DFT results

When PbCdS2 in Cm, #8 ([001] axis strained uniaxially by -1.5%) is calculated with PBEsol, the calculated smallest valence-to-conduction band gap at the same k-point is 1.365 eV. When SrBaHfTiO6 in P4/mmm, #123 is calculated with HSE03, the calculated smallest valence-to-conduction band gap at the same k-point is 3.156 eV. When LiTaO3 (R3c) is measured, the smallest direct gap is 4.9 eV (298 K). When LiTaO3 in Cmcm, #63 is calculated with GW (G0W0 from PBE), the calculated smallest valence-to-conduction band gap at the same k-point is 5.726 eV. When Cu2InGaO4 in P2/m, #10 ([100] axis strained uniaxially by -3%) is calculated with r²SCAN, the calculated smallest valence-to-conduction band gap at the same k-point is 1.054 eV.